First-principles data

formula & symmetry & case & functional & remark & result \\
\hline
ZrTiN2 & P3m1 & - & LDA & - & density of states within about 0.4 eV of the Fermi energy 0.364 states/eV per atom \\
GeBiSbTe4 & C2/m & +1% biaxial strain in the (010) plane & PBEsol & doubtful: the average over energy may be far from the value at the Fermi level itself, and can even change the other way & density of states within about 0.4 eV of the Fermi energy 0.445 states/eV per atom \\
V$_{2}$C (vanadium hemicarbide) & Fd$\bar{3}$m & - & LDA & - & density of states within about 0.4 eV of the Fermi energy 0.914 states/eV per atom \\
Ga$_{3}$N$_{2}$P & P3m1 & - & PBE & - & density of states within about 0.4 eV of the Fermi energy 0.055 states/eV per atom \\
Re$_{2}$S$_{3}$Se & P-3m1 & - & PBE+D3(BJ) & - & density of states within about 0.4 eV of the Fermi energy 0.707 states/eV per atom \\
W$_{2}$MoReSe$_{8}$ & P3m1 & (10$\bar{1}$0) biaxial strain, ε$_{∥}$ = -2.25%, ε$_{⊥}$ = 0 & PBE+D3(BJ) & - & density of states within about 0.4 eV of the Fermi energy 0.245 states/eV per atom; maximum site-projected spin moment 0.000 Bohr magnetons; E$_{strain}$ 9.954 meV atom⁻¹; mean in-plane stress (negative in compression) -3.725 GPa \\
Ni$_{6}$AuCu$_{2}$Sn$_{3}$ & P$\bar{3}$m1 & biaxially strained by -1% in the (0001) plane & PBEsol & - & density of states within about 0.4 eV of the Fermi energy 0.529 states/eV per atom; E$_{strain}$ 2.893 meV atom⁻¹; mean in-plane stress (negative in compression) -3.414 GPa \\
SnPbGeSi & Pmm2 & -3% biaxial strain in the (001) plane & SCAN & - & density of states within about 0.4 eV of the Fermi energy 0.086 states/eV per atom \\